First-principles data

(101) surface of α-cristobalite SiO<sub>2</sub> with 4.9 Q³ silanols/nm², band of the O-H stretch of weakly hydrogen-bonded OH bonded to Si (the lower in wavenumber of 2 such; one mode per cell) at the reacting site before the step O-SiMe3* + MoO2Cl2 → O-MoO2Cl* + SiMe3Cl (earlier: SiMe3(NMe2) binds at O-H and loses NMe2 as HNMe2), 1.6 nm² cell | DFT-PBEsol (remark: not checked against measurements) | IR intensity per cell with the field normal to the surface: 11 km/mol
a-InGaZnO (In:Ga:Zn = 2:1:3), O atom (bonded to 1 In, 1 Ga and 2 Zn; 3.70 Å from the defect) at an O vacancy with two H 3.6 and 3.9 Å away (charge +2; as one H on metal and a hydroxyl; the missing O was bonded to 1 In and 3 Zn; the metals nearest to the vacant site are Zn at 1.7 Å, Zn at 2.2 Å, Zn at 2.2 Å, In at 2.5 Å and Zn at 3.0 Å) | DFT-r2SCAN (remark: such values missed their lab check; a learned potential made the glass) | ¹⁷O quadrupolar coupling constant C_Q: -3.15 MHz | η<sub>Q</sub>: 0.64
wurtzite ZnO, nickel incorporated on the zinc sublattice, charge 0, spin 1, about Cs symmetry, nucleus: O with 1 Ni at 1.97 Å and 3 Zn at 1.97 to 1.98 Å, 1.97 Å from the atom with the most spin, mean of 2 alike | DFT-HSE06 | p contribution to the site's PAW-sphere spin magnetisation: 0.041 electrons
a-InGaZnO (In:Ga:Zn = 3:2:1), Ga atom (with a share of the trapped electrons; neighbours O at 1.92, 1.94 and 1.96 Å; nearest metal In at 2.70 Å; 2.84 Å from the defect) at an O vacancy holding one H (charge -1; as H on metal; the missing O was bonded to 1 In and 2 Ga; nearest metals Ga at 1.8 Å, In at 2.4 Å, Ga at 2.8 Å, In at 3.4 Å and Ga at 3.5 Å) | DFT-r2SCAN (remark: a learned potential made the glass; it may ionize in a larger cell; metals trap two of the electrons, and in HSE06 such forms are almost never as stable as charge +1) | excess s-electron population in the atomic sphere over that of the same atom in the absence of the defect: 0.13
W-site Sb in amorphous W<sub>39</sub>Si<sub>23</sub>N<sub>38</sub>, mean over sites | DFT-r2SCAN (remark: not checked against measurements; a learned potential made the glass) | substitution energy relative to bulk Sb and bulk W: 1.89 eV
gaseous InF2I, name: difluoroiodoindium | G0W0@ωB97X-D3(BJ)//ωB97X-D3(BJ) | electron binding energy of occupied level 1, numbered downward from the highest with degenerate levels taken together: 10.9 eV
gaseous SeCl3, name: selenium trichloride | binary-encounter-Bethe (BEB) theory on G0W0 levels//ωB97X-D3(BJ) (remark: not checked against measurements) | electron-impact total ionization cross section (TICS) at 10 eV: 0.0287 Å² | electron-impact total ionization cross section (TICS) at 12 eV: 0.381 Å² | electron-impact total ionization cross section (TICS) at 15 eV: 2.37 Å² | electron-impact total ionization cross section (TICS) at 20 eV: 6.03 Å² | electron-impact total ionization cross section (TICS) at 30 eV: 10.7 Å² | electron-impact total ionization cross section (TICS) at 50 eV: 14.2 Å²
a single Al adatom on Os(0001) | DFT-PBEsol (remark: the same calculation in r2SCAN+rVV10 missed its lab check on metal adatoms) | adsorption energy relative to the free atom (negative = bound): -4.540 eV
β-Si<sub>3</sub>N<sub>4</sub>, niobium incorporated on the silicon sublattice, charge -1, spin 1, about Cs symmetry, nucleus: Nb with 5 N at 1.96 to 2.60 Å, part of the defect and with the most spin | DFT-HSE06 (remark: not checked against measurements) | ⁹³Nb quadrupole coupling constant e²Qq/h: 39.7 MHz | quadrupolar asymmetry parameter η<sub>Q</sub>: 0.80
Hf replacing Si near the interface of HfO<sub>2</sub> on Si(001), 2.7 Å into the Si from interface 2, the lower (001) face of Si against HfO2, at a site bonded to 4 Si, Fermi level at the VBM of Si, against hcp Hf and Si | HISS (remark: one site in one model; not converged with the cell's size; a hybrid's energy for a metal is a doubtful reference; not checked against measurements) | defect formation energy E<sub>f</sub> for q = +1: 2.03 eV | defect formation energy E<sub>f</sub> for q = 0: 2.06 eV
amorphous indium gallium oxide with an atomic In:Ga ratio of 1:1, Ga atom (bonded to 5 O; 3.78 Å from the defect) at interstitial H (charge -1; as a hydroxyl; nearest metals Ga at 2.4 Å, In at 2.7 Å, In at 2.8 Å, Ga at 3.0 Å and Ga at 3.1 Å) | LAK on r2SCAN geometries (remark: such values missed their lab check; a learned potential made the glass; it may ionize in a larger cell; metals trap two of the electrons, and in HSE06 such forms are almost never as stable as charge +1) | ⁷¹Ga quadrupolar coupling constant C_Q: -11.6 MHz
gaseous PtCl2, name: platinum dichloride | binary-encounter-Bethe (BEB) theory on G0W0 levels//ωB97X-D3(BJ) (remark: not checked against measurements) | ⟨σ<sub>ion</sub> v⟩ for Maxwellian electrons at kT_e = 2 eV: 2.7e-16 m³/s | ⟨σ<sub>ion</sub> v⟩ for Maxwellian electrons at kT_e = 3 eV: 2.5e-15 m³/s | ⟨σ<sub>ion</sub> v⟩ for Maxwellian electrons at kT_e = 5 eV: 1.7e-14 m³/s | ⟨σ<sub>ion</sub> v⟩ for Maxwellian electrons at kT_e = 10 eV: 9.1e-14 m³/s
monoclinic HfO<sub>2</sub> [P2<sub>1</sub>/c], complex formed by zirconium incorporated on the hafnium sublattice and niobium incorporated on the hafnium sublattice, charge -1, spin 1, about C1 symmetry, nucleus: Hf with 7 O at 2.06 to 2.25 Å, 3.39 Å from the atom with the most spin | DD-PBE0 on HSE06 geometries (remark: hardly checked against measurements for such a metal; the isotropic part lacks core polarization) | Hf-177 isotropic HFCC: 6.31 MHz | ¹⁷⁷Hf dipolar HFC A<sub>dip</sub> (A∥ = A<sub>iso</sub> + 2A_dip): -0.16 MHz
amorphous In-Ga-Zn oxide (In:Ga:Zn = 1:1:2), O atom (bonded to 2 Ga and 1 Zn; 3.61 Å from the defect) at an O vacancy (charge +2; the missing O was bonded to 1 In and 2 Ga; nearest metals Ga at 1.8 Å, In at 2.4 Å, Ga at 2.7 Å, Ga at 3.2 Å and In at 3.6 Å) | DFT-r2SCAN (remark: not checked against measurements; a learned potential made the glass; without the cell's charged background, about 0.2 eV higher per unit of positive charge; with the core hole its sign may differ) | O 1s binding energy shift without final-state effects, relative to the O average in the defect-free film: 0.12 eV | initial-state contribution to the O 1s binding energy shift, referenced to the same atom with no defect present: 0.08 eV
4H-SiC, complex formed by hydrogen in an interstitial position and a carbon monovacancy, on the quasi-cubic site of C, net spin 1 μB at charge 0 and 0 μB at charge -1 | DFT-r2SCAN (remark: such values missed their lab check) | luminescence band width at 0 K for capture of a hole by the defect with charge -1: 0.40 eV
a-InGaZnO (In:Ga:Zn = 1:2:1), Ga atom (bonded to 5 O at 1.82 to 2.28 Å), defect-free, quenched sample 6 | LAK on r2SCAN geometries (remark: such values missed their lab check; a learned potential made the glass; the sign means little, as η is near 1) | ⁷¹Ga quadrupolar coupling constant C_Q: 26.3 MHz